| Compound | Symmetry | System | Theory | Volume per atom [Å3/atom] |
|---|---|---|---|---|
| InLiO | P4/mmm | - | WC | 13.4 |
| AgLiTaNbO₆ | R3 | - | SevenNet-l3i5 (machine-learned potential) | 12.0 |
| PtSe | F-43m | - | PET-MAD-S 1.6 (machine-learned potential) | 22.4 |
| HgZn₂SeTe₂ | P3m1 | under biaxial strain of -3.6% in the (0001) plane | Stillinger-Weber (force field) | 26.8 |